Calculated properties

With r2SCAN+rVV10, we obtain for Nb substituting for Ti in Ti₂Rh (I4/mmm) (with 2.78% niobium) a density of states within about 0.4 eV of the Fermi level of 0.537 states/eV per atom.
With PBEsol, we obtain for Cd substituting for Au in NiAu₄Cu₂ (I4/mmm) (with 6.25% cadmium) a density of states within about 0.4 eV of the Fermi level of 0.465 states/eV per atom.